Computed values

r2SCAN+rVV10 with HSE06 band edges gives K substituting for Ba in Ba₃BrInSe₄ in I4/mcm (site 8h at 0.15 0.65 0, in the growth that favours it most) (remark: further charges may be stable) a formation energy with Fermi level in mid gap of -0.33 eV. r2SCAN+rVV10 with HSE06 band edges gives Al substituting for In in zinc-blende InP (in the growth that favours it most) a formation energy with Fermi level in mid gap of 0.10 eV.